First-principles data

Q: What does DFT-PBEsol give for Fe12Al3Ga (Imm2)?
A: The ΔE_f is -0.16 eV atom⁻¹.

Q: What does DFT (r2SCAN) give for a neutral B interstitial in Ba3Zn4Ge2 (C2/m) (27-atom cell)?
A: The largest atomic shift in the host crystal is 0.581 Å.

Q: What does PET-MAD-S 1.6 (machine-learned potential) give for monoclinic MoW3Sb6 (Cm, no. 8)?
A: The ΔE_f is 0.23 eV atom⁻¹.

Task: estimate the DFT (r2SCAN) result for Sr substituting for Bi in hexagonal Bi2Si3O9 (P6_3/m, no. 176) (1 out of 4).
Answer: calculated widest DOS gap near the Fermi level E_F 3.854 eV and calculated gap between the highest occupied and lowest unoccupied levels 0.331 eV

Task: estimate the PBEsol+DMFT result for Ni substituting for Cu in stannite Cu2CdSnSe4 (I-42m, no. 121) (1 out of 8).
Answer: largest paramagnetic-state d-shell local moment at long times 0.909 μ_B and instantaneous d-shell moment (maximum over sites) 1.039 μ_B

Q: What does hybrid DFT (HSE06) give for C substituting for As (next to 3 As and 1 Fe) in monoclinic FeAs4 (C2/m, no. 12) (1 out of 24)?
A: The substitution energy E_sub is 3.43 eV.

Q: What does DFT (r2SCAN) give for neutral Sc on the Al site in monoclinic Sc2GaAlN4 (Pm, no. 6) (periodic cell with 32 atoms)?
A: The average displacement of first-nearest-neighbor atoms away from the defect site is 0.152 Å and the largest atomic shift in the host crystal is 0.172 Å.

Q: What does r2SCAN+SOC give for monoclinic V5Ru2(0 0 1) surface (C2/m, no. 12) (film thickness 13.1 Å)?
A: The E_vac − E_F is 3.81 eV.

Q: What does DFT (r2SCAN) give for monoclinic Mg11ScB4N12 (Cm, no. 8) (dopants far apart)?
A: The minimum Sc–Sc separation is 5.389 Å.

Task: estimate the DFT-PBEsol result for tetragonal ZrTiAg(1 0 1) surface (P4/nmm, no. 129) (film thickness 9.7 Å).
Answer: electronic density of states near the Fermi level (within about 0.2 eV) 1.293 states/eV per atom

Q: What does hybrid DFT (HSE06) give for tetragonal Co4CuGa5(1 1 0) surface (P4/mmm, no. 123) (film thickness 8.0 Å) (remark: doubtful: it includes the strain energy of another functional's geometry)?
A: The surface energy per unit area is 0.78 J m⁻².

Task: estimate the DFT-PBEsol result for InGa3P3Sb (P3m1).
Answer: ΔE_f -0.22 eV atom⁻¹

Task: estimate the DFT-PBEsol result for monoclinic ZnCdSb2Te4Cl2 (C2/m, no. 12).
Answer: largest normal-mode wavenumber at the simulation cell's Brillouin-zone center 191.1 cm⁻¹

Task: estimate the DFT (r2SCAN) result for Te substituting for Se in tetragonal Zn5SSe4 (I-4, no. 82) (1 out of 16).
Answer: substitution energy E_sub 0.76 eV

Task: estimate the DFT (r2SCAN) result for an ultrathin sheet of h-BN (number of layers: 3).
Answer: VBM depth below vacuum 6.08 eV

Q: What does DFT-PBEsol give for a (11-20) surface slab of KCuTe (slab thickness of about 11 Å, indexed in the ordered cell, K atoms nearest the surface replaced with Cs)?
A: The average nearest-neighbor distance is 2.778 Å, the thickness t measured between outermost atomic centres is 9.793 Å and the substituent–host nearest-neighbor distance in the film is 3.697 Å.

Q: What does DFT (r2SCAN) give for Ag substituting for Mo in Mo2GaC MAX phase (P6_3/mmc, no. 194) (dopant: Ag, 25%)?
A: The a-axis lattice constant is 3.041 Å, the cell length c is 13.67 Å, the average distance from the impurity site to the 3 nearest atoms is 2.518 Å and the relative variation of the volume per atom is 3.389 %.

Task: estimate the DFT-PBEsol result for monoclinic Zr2Pt2Ga (C2/c, no. 15).
Answer: bulk modulus B_0 173 GPa

Q: What does GW (G₀W₀@PBEsol) give for a (001) surface slab of CsBH4 (approximately 14 Å thick, indexed in the unit cell of the ordered structure) (remark: doubtful)?
A: The calculated minimum direct energy gap is 8.564 eV.

Q: What does rev-vdW-DF2 give for Ta substituting for Pd in L12 FePd3 (Pm-3m) (1 in 24) (remark: doubtful: the average over energy may be far from the value at the Fermi level itself, and can even change the other way)?
A: The electronic density of states near the Fermi level (within about 0.4 eV) is 1.015 states/eV per atom and the spin polarization near the Fermi level is -55.31 %.

Q: What does PET-OMat-S (machine-learned potential) give for monoclinic Ni4Co4Si3Ge (Pm, no. 6)?
A: The ΔE_f is -0.42 eV atom⁻¹.

Q: What does DFT-PBEsol give for Ba substituting for Rb in cubic Rb2LiInF6 (Fm-3m, no. 225) (1 out of 8)?
A: The substitution energy E_sub is -0.75 eV.

Task: estimate the HSE06+D3(BJ) result for InGaSSe2 (R3m).
Answer: calculated minimum direct energy gap 1.453 eV

Task: estimate the hybrid DFT (HSE06) result for monoclinic Pt2Pd2Ni5(1 0 0) surface (C2/m, no. 12) (film thickness 10.4 Å) (remark: doubtful: it includes the strain energy of another functional's geometry).
Answer: surface energy per unit area 1.76 J m⁻²

Task: estimate the SevenNet-l3i5 (machine-learned potential) result for orthorhombic Sc3PdO (Cmcm, no. 63).
Answer: arithmetic mean of the Voigt and Reuss shear moduli 34.55 GPa, polycrystalline Young's modulus (Hill) 94.54 GPa, polycrystalline Poisson's ratio ν (Hill average) 0.368, longitudinal wave velocity of the polycrystalline aggregate 5.747 km/s, transverse acoustic velocity v_T in polycrystalline form 2.626 km/s and Debye temperature derived from elastic moduli 342.3 K

Q: What does OFR2 give for a neutral vacant Nb site in hexagonal Nb2WCN2 (P-6m2, no. 187) (periodic cell with 24 atoms)?
A: The electronic density of states near the Fermi level (within about 0.4 eV) is 0.229 states/eV per atom.

Task: estimate the PBEsol+SOC result for L12 Pt3In(1 1 1) surface (Pm-3m, no. 221) (film thickness 11.5 Å).
Answer: electronic density of states near the Fermi level (within about 0.2 eV) 0.810 states/eV per atom

Q: What does DFT (r2SCAN) give for Co substituting for Ni (site 4 of 5) in tetragonal NbNi14Zn (P4/mmm, no. 123) (1 out of 28)?
A: The substitution energy E_sub is 0.35 eV.

Q: What does HSEsol give for orthorhombic Sc6Ru5Sn (Immm, no. 71)?
A: The electronic density of states near the Fermi level (within about 0.4 eV) is 0.301 states/eV per atom.

Q: What does DFT-PBEsol give for monoclinic Y6SbTe3S2 (C2/m, no. 12)?
A: The electronic density of states near the Fermi level (within about 0.4 eV) is 0.411 states/eV per atom, the arithmetic mean of the Voigt and Reuss shear moduli is 38.93 GPa, the polycrystalline Young's modulus (Hill) is 99.45 GPa, the polycrystalline Poisson's ratio ν (Hill average) is 0.277, the longitudinal wave velocity of the polycrystalline aggregate is 4.598 km/s and the transverse acoustic velocity v_T in polycrystalline form is 2.552 km/s.

Q: What does HSE03 give for monoclinic KGeH3 (P2_1/m, no. 11)?
A: The calculated widest DOS gap near the Fermi level E_F is 2.996 eV and the calculated gap between the highest occupied and lowest unoccupied levels is 2.996 eV.

Q: What does r2SCAN+D3(BJ)-ATM give for rhombohedral Y4Ir2Pd (R-3m, no. 166)?
A: The mean atomic volume is 22.6 Å³/atom.